Computed values

LDA (VWN) predicts that hexagonal molybdenum mononitride (MoN) in P63/mmc (ε = +1% along [0001], all other strain components zero) has a density of states within about 0.2 eV of the Fermi level of 0.394 states/eV per atom.
r2SCAN+rVV10 gives NiNbTe in P3m1 (on the lattice of NiSbTe) a density of states within about 0.2 eV of the Fermi level of 0.498 states/eV per atom, a mean Fermi velocity of 1.767 10⁵ m/s, a spin polarisation near the Fermi level of 84.73 % and a largest spin moment on one atom of 0.641 μB.